With DFT-PBEsol, we obtain for monoclinic Ag₂AsO₃F [C2/c] a formation enthalpy of -0.9 eV/atom.
Calculations on rhombohedral PtCu₂Co₂ [R3m] with PET-OMat-S (machine-learned potential) (remark: without LO-TO splitting) yield a maximum zone-center phonon frequency (no LO-TO splitting) of 261 1/cm.
With DFT-r2SCAN, we obtain for tetragonal Ba₃TaTi₂O₉ [P4/mmm] (remark: doubtful) a density of states within about 0.4 eV of the Fermi energy of 0.199 states/eV per atom.
With DFT-PBE, we obtain for hexagonal LuNi₂B [P6₂22] an atomic volume of 13 Å³/atom.
With DFT-PBEsol, we obtain for In4GaAlSb6 [P3m1] a lowest zone-center optical phonon frequency (negative if imaginary) of 23.06 1/cm.
With DFT-PBE, we obtain for trigonal HgZnBiBr [P3m1] (using the HgZnBiI cell parameters) (remark: doubtful) a mean nearest-neighbour distance of 2.767 Å.
With GFN1-xTB (tight binding), we obtain for monoclinic TaMo₃S₅Se₃ [Pm] (under uniaxial strain of +0.75% in the [001] direction) an atomic volume of 18 Å³/atom.
With revTPSS, we obtain for tetragonal potassium hexafluoroantimonate(V) [P4₂/mcm] (at p = 5 GPa) a conduction-band effective mass of 0.90 m0.
With RPBE, we obtain for trigonal CoCuSbP [P3m1] (+1% equibiaxial strain in (112̄0)) a density of states within about 0.2 eV of the Fermi energy of 0.553 states/eV per atom, an average vF of 4.818 10⁵ m/s, an elastic strain energy of 1.275 meV/atom and an average in-plane stress (σxx + σyy)/2 (tensile > 0) of 1.226 GPa.
Calculations on rhombohedral digallium tritelluride [R3̄m] with DFT-r2SCAN yield a density of states within about 0.2 eV of the Fermi energy of 0.276 states/eV per atom.
Calculations on LiAgFeNi3O8 [R3m] with DFT-r2SCAN (remark: doubtful: it includes the strain energy of another functional's geometry) yield a formation enthalpy of -1.1 eV/atom.
Calculations on elpasolite cesium sodium lanthanum chloride [Fm3̄m] with PET-OMAD-S (machine-learned potential) yield an atomic volume of 32 Å³/atom.